{"formula": "PbSnSe2", "sg": "R-3m", "case": "(11-20) surface, 4.3 Å film", "xc": "HSEsol", "ionisation energy [eV]": 5.1}
{"formula": "ZrSnS4", "sg": "P2/m", "case": "two-dimensional structure, 3 ML", "xc": "PBE+D3(BJ)", "ionisation energy [eV]": 6.5}
{"formula": "wurtzite GaP", "sg": "P63mc", "case": "(11-20) surface, 11.5 Å film", "xc": "HSE06@PBE", "ionisation energy [eV]": 5.8, "observed": "GaP (F-43m): ionisation energy 5.86 eV"}
{"formula": "ordered Ge0.75Sn0.25(10-10)", "sg": "P-3m1", "case": "7.2 Å slab, dangling bonds saturated with H", "xc": "PBEsol", "ionisation energy [eV]": 4.4}
{"formula": "HgGeNAs(11-20)", "sg": "P3m1", "case": "d_slab = 7.7 Å", "xc": "PBE", "ionisation energy [eV]": 5.2}
{"formula": "hexagonal Na3Sb", "sg": "P63/mmc", "case": "(0001) surface, 18.9 Å film", "xc": "PBEsol", "ionisation energy [eV]": 2.8, "observed": "Na3Sb (P63/mmc): ionisation energy 3.1 eV (film, effective photoemission threshold of photocathode)"}
{"formula": "Li2TaNbO6", "sg": "Amm2", "case": "(010) surface, 9.8 Å film", "xc": "HSE06@PBE", "ionisation energy [eV]": 8.8}
{"formula": "YScInN3", "sg": "I4mm", "case": "(110) surface, 9.5 Å film", "xc": "PBEsol", "ionisation energy [eV]": 3.8}